We ran r2SCAN on Cu2CdSnSe2S2 (space group No. 42) and found that its average QTAIM charge of Cu is 0.48 e, its average QTAIM charge of Cd is 0.86 e, its average QTAIM charge of Sn is 1.36 e, its average QTAIM charge of Se is -0.72 e and its average QTAIM charge of S is -0.87 e.
We ran r2SCAN on Ta4AlC2As (space group No. 187) and found that its average QTAIM charge of Ta is 1.34 e, its average QTAIM charge of Al is -0.18 e, its average QTAIM charge of C is -2.01 e and its average QTAIM charge of As is -1.17 e.
We ran r2SCAN+rVV10 on KGdSiTe4 (space group No. 4) and found that its heat of formation is -1.0 eV/atom.
When Sc5CoRu4 (space group P4/mmm) is calculated with r2SCAN, the stiffness coefficient c11 is 254 GPa, the stiffness coefficient c12 is 80.3 GPa, the stiffness coefficient c13 is 82.5 GPa, the stiffness coefficient c33 is 249 GPa, the stiffness coefficient c44 is 44.5 GPa and the stiffness coefficient c66 is 49.4 GPa.
When Na3PaPu2N6 (space group C2/m) is calculated with r2SCAN, the energy above hull (E_hull) is 12 meV atom⁻¹, the cohesive energy (E_coh) is 4.84 eV/atom, the ρ is 8.06 g/cc and the energy of formation including the spin-orbit interaction is -1.158 eV/atom.
When lithium strontium plutonium chloride (Li2SrPuCl8) (space group No. 10) is calculated with r2SCAN+rVV10, the Pu-projected spin moment magnitude from a calculation with spin-orbit coupling is 3.65 Bohr magnetons and the total spin magnetization with SOC is 3.84 μB per formula unit.
We ran r2SCAN+rVV10 on the Ba-Rh compound Ba4Rh (space group No. 64) and found that its distance between the nearest barium and rhodium atoms is 2.96 Å.
We ran r2SCAN+U on Sr2PuHfO6 (space group C2/m) and found that its heat of formation is -3.5 eV/atom.
When lithium protactinium vanadium oxide (LiPaVO5) (space group No. 15) is calculated with r2SCAN, the Vzz at the Li nucleus is 0.20 ×10²¹ V/m², the lithium electric field gradient (EFG) asymmetry parameter is 0.89, the size of the Li NMR quadrupolar coupling CQ is 0.194 MHz, the highest Li NQR frequency is 0.109 MHz, the Vzz at the V nucleus is 7.81 ×10²¹ V/m² and the vanadium electric field gradient (EFG) asymmetry parameter is 0.20.
When rubidium lithium gallium bromide (RbLiGa2Br8) (space group No. 148) is calculated with r2SCAN+rVV10, the heat of formation is -1.3 eV/atom.
We ran HSE06 on CsKSiF6 (space group No. 149) and found that its calculated band gap is 8.4 eV.
We ran r2SCAN on NaPdNp2Se4 (space group Cmcm) and found that its mean atomic volume is 26 Å³/atom.
When palladium gold phosphide (Pd5AuP2) (space group No. 71) is calculated with r2SCAN, the heat of formation is -0.4 eV/atom.
We ran r2SCAN on lanthanum germanide (La3Ge4) (space group No. 63) and found that its real part of the dielectric constant at a wavelength of 633 nm is 6.1 and its absorptive part ε2 of the complex permittivity for 633 nm light is 23.
When Bi2SeS2 (space group No. 71) is calculated with r2SCAN shifted to the HSE06 gap + spin-orbit coupling, the n(0) is 4.43, the high-frequency dielectric constant ε∞ is 19.6, the index of refraction at 589 nm is 4.89, the Δn (long-wavelength limit) is 0.533, the refractive-index anisotropy at 589 nm is 1.459 and the E_onset (direct absorption, α = 1/μm) is 0.59 eV.
When the Ba-Ag-Ga compound BaAg3Ga2 (space group No. 12) is calculated with r2SCAN, the Ba 5d partial density of states at the Fermi level per eV per Ba atom is 0.67, the Ag 4d partial density of states at the Fermi level per eV per Ag atom is 0.070, the Ga 4s partial density of states at the Fermi level per eV per Ga atom is 0.047 and the Ga 4p partial density of states at the Fermi level per eV per Ga atom is 0.80.
When manganese indium oxide (Mn2InO5) (space group No. 63) is calculated with HSE06, the magnitude of the largest Mn magnetic moment within atomic spheres is 3.06 Bohr magnetons.
We ran r2SCAN+rVV10 on barium chromium sulfide (Ba2CrS4) (space group No. 62) and found that its mean atomic volume is 26 Å³/atom.
When AlPSe (space group No. 12) is calculated with r2SCAN+rVV10, the Vzz at the Al nucleus is -2.80 ×10²¹ V/m², the aluminum electric field gradient (EFG) asymmetry parameter is 0.20, the size of the Al NMR quadrupolar coupling CQ is 9.94 MHz, the highest Al NQR frequency is 2.96 MHz, the Vzz at the P nucleus is -10.7 ×10²¹ V/m² and the phosphorus electric field gradient (EFG) asymmetry parameter is 0.68.
When Mn4GaGeC2 (space group No. 187) is calculated with r2SCAN, the mean atomic volume is 11 Å³/atom.
We ran r2SCAN on ZrTi2Bi (space group Cmcm) and found that its magnetic moment per atom is 0.0 μ_B/atom.
We ran r2SCAN+rVV10 on C14H14N6O (space group No. 9) and found that its average electron effective mass is 8.40 mₑ.
When ruthenium iridium oxide (RuIrO4) (space group No. 65) is calculated with r2SCAN, the Ru 4d electron count per atom (filled states) is 6.0, the DOS-weighted average of E − EF over occupied Ru 4d states is -3.20 eV, the Ir 5d electron count per atom (filled states) is 6.7, the DOS-weighted average of E − EF over occupied Ir 5d states is -3.71 eV, the O 2p electron count per atom (filled states) is 4.8 and the DOS-weighted average of E − EF over occupied O 2p states is -5.31 eV.
When lithium oxide (LiO3) (space group No. 44) is calculated with r2SCAN, the stiffness coefficient c11 is 59.5 GPa, the stiffness coefficient c12 is 15.4 GPa, the stiffness coefficient c13 is 19.6 GPa, the stiffness coefficient c22 is 179 GPa, the stiffness coefficient c23 is 30.6 GPa and the stiffness coefficient c33 is 71.6 GPa.
When lithium thallium palladium fluoride (LiTlPdF6) (space group No. 102) is calculated with r2SCAN, the electron density-of-states effective mass is 0.70 mₑ, the effective density of states in the conduction band at 300 K is 1.5e+19 cm^-3, the gap to the next-higher conduction band in the same spin channel is 0.32 eV, the hole effective mass is 18 mₑ, the hole density-of-states effective mass is 14 mₑ and the valence band effective density of states Nv at 300 K is 1.3e+21 cm^-3.
When Rh3Sn7 (space group Im-3m) is calculated with r2SCAN, the bulk modulus B is 111 GPa.
We ran r2SCAN+rVV10 on C12H24MnN10O8 (space group P-1) and found that its mean atomic volume is 9 Å³/atom.
When the Sr-Au-In compound SrAu10In (space group No. 47) is calculated with r2SCAN, the CIE 1976 lightness is 81, the a* value is 3, the yellowness (b*) is 7 and the CIELAB chroma is 7.
When Cr4Rh2Ir3 (space group C2/m) is calculated with r2SCAN, the resistivity–mean free path product along the worst axis is 22.3 ×10⁻¹⁶ Ω m².
We ran r2SCAN on the Sr-Ni-Ru-Ga compound SrNiRuGa2 (space group No. 119) and found that its avg. Bader vol. (Sr) is 18.3 Å^3, its avg. Bader vol. (Ni) is 16.4 Å^3, its avg. Bader vol. (Ru) is 21.7 Å^3 and its avg. Bader vol. (Ga) is 18.8 Å^3.
When the 99Ru Mössbauer parameters of tantalum ruthenium tin boride (Ta2Ru5SnB2) (space group No. 127) is calculated with r2SCAN, the mean IS (vs. metallic Ru) is -0.28 mm/s.
When Cs2SnICl3 (space group No. 107) is calculated with r2SCAN+rVV10, the energy above hull (E_hull) is 22 meV atom⁻¹, the cohesive energy (E_coh) is 3.21 eV/atom, the ρ is 3.69 g/cc and the energy of formation including the spin-orbit interaction is -1.719 eV/atom.